| Compound | Space group | Method | Result |
|---|---|---|---|
| ReTcSe<sub>2</sub>S<sub>2</sub> | P-1 | vdW-DF-cx | volume 19.3 Å3/atom |
| Pt2TiO4 | I41/amd | r²SCAN+U | crystallographic density D<sub>x</sub> 8.22 g/cm3; energy above the convex hull of competing phases 269 meV/atom |
| Os<sub>3</sub>IrB<sub>4</sub> | P-6m2 | DFT-r2SCAN | B<sub>0</sub> 361 GPa |
| K<sub>2</sub>NiF<sub>5</sub> | Pnma | r²SCAN+U | maximum local magnetic moment 0.92 μ_B; energy by which FM order is favored over the best competing order -30 meV per magnetic atom |